Crystal, Symmetry, System, Method, Remark, ¹¹⁵In isotropic hyperfine constant [MHz], ¹¹⁵In anisotropic HF coupling A_aniso (A∥ = A_iso + 2A_aniso) [MHz]
bixbyite In2O3, Ia-3, "vanadium dopant on an In site, charge 0, spin 1, on the In site with 6 O at a mean 2.19 Å, about C2 symmetry, nucleus: In with 6 O at 2.18 to 2.22 Å, 3.8 Å from the atom with the most spin, mean of 2 alike", r2SCAN on HSE06 geometries, the isotropic part lacks core polarization, 14.2, 0.49